crystal; space group; system; method; result
Co₉Ir₂Ru; P6̄m2, no. 187; Fe substituting for Co (site 5 of 5), 11.1% Fe; PBEsol; "average DOS within approximately ±0.4 eV of the Fermi level 1.186 states/eV per atom; spin polarization near the Fermi level -10.69 %; M_tot per cell 13.03 Bohr magnetons; maximum site-projected spin moment 1.724 Bohr magnetons"
La₂Rh₄Sb₃Zr; P4̄m2, no. 115; neutral missing Sb atom (4-fold site), 30-atom cell; HSE06; average DOS within approximately ±0.4 eV of the Fermi level 0.517 states/eV per atom
Ga₄RhRu₂Sc; R3̄m, no. 166; Ge substituting for Ga (next to 6 Ga, 3 Rh, 4 Ru and 1 Sc), 1 in 16; HSE06; average DOS within approximately ±0.4 eV of the Fermi level 0.230 states/eV per atom
FeMnNi₁₄; P4/mmm, no. 123; -; PBEsol; "average DOS within approximately ±0.4 eV of the Fermi level 1.315 states/eV per atom; spin polarization near the Fermi level -44.35 %; maximum site-projected spin moment 3.060 Bohr magnetons"
Ca₁₂EuSr; R3̄, no. 148; -; LDA (VWN); "average DOS within approximately ±0.4 eV of the Fermi level 1.589 states/eV per atom; spin polarization near the Fermi level 14.24 %; maximum site-projected spin moment 6.884 Bohr magnetons"
MgPd₉Ta₂; P4/mmm, no. 123; neutral Ta antisite on the Pd site (site 3 of 4), 24-atom cell; HSE06; average DOS within approximately ±0.4 eV of the Fermi level 0.269 states/eV per atom
BMg₂; C2/m, no. 12; P substituting for B, 1 in 18; HSE06; average DOS within approximately ±0.4 eV of the Fermi level 0.253 states/eV per atom
awaruite (FeNi₃); -; Mo substituting for Fe, 25% Mo; r2SCAN; "average DOS within approximately ±0.4 eV of the Fermi level 0.650 states/eV per atom; spin polarization near the Fermi level -34.20 %; M_tot per cell 15.11 Bohr magnetons; maximum site-projected spin moment 3.400 Bohr magnetons"